DFT results

| formula | symmetry | case | experiment | theory | remark | result |
|---|---|---|---|---|---|---|
| C15 NaPt2 | - | 2.5 GPa | NaPt2 (C15 Cu2Mg type, Fd-3m) at ambient pressure: a = 7.48 Å | DFT (PBEsol) | doubtful | lattice constant a 7.433 Å |
| MnFePtNi | No. 47 | (010)-plane biaxial strain: +1.6% | - | DFT (PBE) | - | lattice constant a 3.724 Å; lattice constant b 3.690 Å; lattice constant c 3.857 Å; density 11.42 g/cm³; mean distance to the nearest neighbour 2.621 Å; shortest distance from Pt to its first shell of neighbours 2.621 Å |
| V2Cr2TlO10 | C2/m | - | - | PBE+U | - | lattice constant a 11.56 Å; lattice constant b 3.800 Å; lattice constant c 9.523 Å; β of the conventional cell 94.90 ° |
| Ga2PAs | Cm | -1.5% uniaxial strain along [100] | - | DFT (PBEsol) | - | lattice constant a 14.34 Å; lattice constant b 3.922 Å; lattice constant c 9.398 Å; density 4.808 g/cm³; mean distance to the nearest neighbour 2.373 Å; shortest distance from P to its first shell of neighbours 2.349 Å |
| ordered In0.5Al0.5N | No. 26 | - | - | DFT (PBE) | - | lattice constant a 3.322 Å; lattice constant b 5.816 Å; lattice constant c 5.424 Å; density 5.382 g/cm³; mean distance to the nearest neighbour 1.973 Å; shortest distance from Al to its first shell of neighbours 1.897 Å |
| V2HfTa2C5 | No. 71 | (010)-plane biaxial strain: +0.8% | - | DFT (r2SCAN) | - | lattice constant a 3.130 Å; lattice constant b 4.395 Å; lattice constant c 15.57 Å; density 10.89 g/cm³; mean distance to the nearest neighbour 2.157 Å; shortest distance from Ta to its first shell of neighbours 2.178 Å |
| ordered YSc2.5In0.5N4 | No. 65 | - | - | DFT (r2SCAN) | - | lattice constant a 6.579 Å; lattice constant b 9.224 Å; lattice constant c 6.581 Å; density 5.235 g/cm³; mean distance to the nearest neighbour 2.283 Å; shortest distance from Y to its first shell of neighbours 2.325 Å |
| BaSeO4 | No. 216 | - | - | DFT (PBEsol) | - | lattice constant a 7.582 Å; density 4.272 g/cm³; mean distance to the nearest neighbour 1.907 Å; shortest distance from Ba to its first shell of neighbours 3.140 Å; longest distance from Ba to its first shell of neighbours 3.140 Å |
| ordered YIn0.5Ga1.5N3 | No. 157 | (0001)-plane biaxial strain: -1% | - | DFT (PBEsol) | - | lattice constant a 5.886 Å; lattice constant c 5.597 Å; density 5.794 g/cm³; mean distance to the nearest neighbour 2.003 Å; shortest distance from Ga to its first shell of neighbours 1.916 Å; longest distance from Ga to its first shell of neighbours 2.049 Å |
| B5P3As2 | No. 160 | - | - | DFT (r2SCAN) | - | lattice constant a 3.278 Å; lattice constant c 40.15 Å; density 3.957 g/cm³; mean distance to the nearest neighbour 1.982 Å; shortest distance from P to its first shell of neighbours 1.947 Å; longest distance from P to its first shell of neighbours 1.999 Å |
| In5N2Sb3 | I-4m2 | - | - | DFT (PBE) | - | lattice constant a 4.140 Å; lattice constant c 31.36 Å; density 5.978 g/cm³; mean distance to the nearest neighbour 2.506 Å; shortest distance from N to its first shell of neighbours 2.305 Å; longest distance from N to its first shell of neighbours 2.321 Å |
| wurtzite InN | P63mc | -0.5% uniaxial strain along [0001] | unstrained InN (P63mc): density = 6.81 g/cm³ (298 K); unstrained InN (hexagonal, P63mc): a = 3.548 Å | DFT (PBEsol) | - | lattice constant a 3.537 Å; lattice constant c 5.678 Å; density 6.956 g/cm³; mean distance to the nearest neighbour 2.152 Å; shortest distance from N to its first shell of neighbours 2.152 Å; longest distance from N to its first shell of neighbours 2.159 Å |